Compound & Case & Theory & Remark & Shortest bond length Rh-Rh [Å] & Longest bond length Rh-Rh [Å] & Bond length Rh-Cl (to the adsorbate) [Å] & Bond length Rh-Mo (to the adsorbate) [Å] \\
\hline
Rh(111) (clean surface) & surface Rh atom (bonded to 9 Rh, and to Cl and Mo of the adsorbate; 0.1 Å above the adsorbate-free surface's top heavy atom) beside intact adsorbed MoO2Cl2, adsorbed at an areal density of 1.01/nm² & r2SCAN+rVV10 & at best metastable, as a reacted form is lower & 2.67 & 2.77 & 2.37 & 2.63 \\